GGA-PBEsol run on orthorhombic GaInAsSb (#25) finished: volume = 28 Å³/atom
MACE-MPA-0 (machine-learned potential) run on rhombohedral InPO₃ (#160) (remark: doubtful: it includes the strain energy of another functional's geometry) finished: energy of formation = -1.6 eV/atom
r²SCAN run on luzonite-type Ga₃AlAs₄, biaxially strained by -1.2% in the (001) plane finished: mean electron mass = 0.09 m_e
GGA-PBE run on orthorhombic V₄CN₃ (#65) finished: bulk modulus = 304 GPa
rev-vdW-DF2 run on trigonal ReTiS₂Se₂ (#156) finished: volume = 20 Å³/atom
HSE06@PBE run on tetragonal Pb₃S₂Se (#139) finished: calculated band gap = 0.7 eV
DFT-LDA run on trigonal Al₃NPAs (#156) finished: elastic constant C44 = 40.47 GPa, Poisson's ratio (Hill average) = 0.309, Vickers hardness (empirical estimate) = 6.370 GPa, longitudinal speed of sound in a polycrystal = 6.861 km/s, transverse speed of sound in a polycrystal = 3.606 km/s, elastic Debye temperature = 465.7 K
GGA-PBE run on tetragonal Co₂GeSi (#123) finished: volume = 12 Å³/atom
r²SCAN run on zinc-blende BN (remark: doubtful: it includes the strain energy of another functional's geometry) finished: energy of formation = -1.3 eV/atom; vs experiment: formation enthalpy -266.8 kJ/mol (cubic (c-BN), 298 K, fluorine combustion calorimetry)
optB88-vdW run on tetragonal CaCdPF (#129) finished: bulk modulus = 63 GPa
GGA-PBE run on trigonal VSiC₂ (#156) finished: density = 3.877 g/cm³, mean distance to the nearest neighbour = 1.910 Å, lattice constant a = 3.127 Å, lattice constant c = 10.43 Å, mean distance from the V site to its 4 nearest neighbours = 1.954 Å
GGA-PBE run on cubic SnGeO₄ (#216) finished: energy of formation = -1.3 eV/atom